First-principles data

We ran PBEsol on NiCo2VSi2 in P2_1/m and found that its lattice constant a is 5.532 Å, its lattice constant b is 3.543 Å, its lattice constant c is 6.872 Å, its density is 6.994 g/cm³, its mean distance to the nearest neighbour is 2.288 Å and its β of the conventional cell is 90.20 °.
When PtPdGe2 in Pmn21 is calculated with PBE, the longest distance from Pd to its first shell of neighbours is 3.021 Å.
We ran r2SCAN on Pb2SSe in R-3m and found that its volume is 28.0 Å³ per atom.
When L10 MnPd is calculated with CHGNet 0.3.0 (machine-learned potential) (remark: not the ground state; doubtful: it relaxed to a cell whose proportions differ from the given one's by over 8%; without LO-TO splitting), the top optical phonon is 136 cm⁻¹.
We ran LDA+U on V2MoO6 in P42/mnm and found that its calculated band gap is 0.00 eV.
When AgTi in P4/nmm (with the lattice vectors of TiCd) is calculated with PBEsol, the mean distance to the nearest neighbour is 2.845 Å and the mean distance from the Ag site to its 12 nearest neighbours is 3.003 Å.
We ran PBE+D3(BJ) on SbB3N4 in Pmm2 and found that its density is 3.329 g/cm³, its mean distance to the nearest neighbour is 1.482 Å, its lattice constant a is 2.637 Å, its lattice constant b is 6.455 Å, its lattice constant c is 6.160 Å and its mean distance from the Sb site to its 3 nearest neighbours is 2.242 Å.
We ran PBEsol on SnGe3Si2N8 in Pm ((001)-plane biaxial strain: -0.8%) and found that its energy relative to the unstrained cell is 1.483 meV/atom and its mean in-plane stress, positive in tension is -2.379 GPa.
We ran PBEsol on IrNi3 in Pmm2 (remark: without LO-TO splitting) and found that its top optical phonon is 275 cm⁻¹.
We ran PBE on Sr2HfRuO6 in I4/m (+2% biaxial strain in the (100) plane) and found that its net moment is 0.20 μB per atom.
When Ge4SSe3 in Pm is calculated with HSE06, the calculated smallest direct gap is 1.573 eV.
We ran PBEsol on Sn2Ge5Si in P3m1 (under +1.12% shear between [11-20] and [1-100]) and found that its energy relative to the unstrained cell is 0.288 meV/atom and its shear stress is 0.386 GPa.